Calculations on the reaction cyclo[CH2CH2CH2CH2CH2CH]* → cyclo[CH2CH2CH2CH2CHCH]* + H* on Al-terminated γ-TiAl(110) with harmonic transition-state theory on optB88-vdW//rev-vdW-DF2 (remark: the same calculation in rev-vdW-DF2 missed its lab check on barriers) yield a log10 of the forward rate constant in s⁻¹ (200 °C) of 3.1, a log10 of the forward rate constant in s⁻¹ (300 °C) of 4.9, a log10 of the forward rate constant in s⁻¹ (400 °C) of 6.1 and a log10 of the backward rate constant in s⁻¹ (300 °C, per site at unit coverages) of 2.0.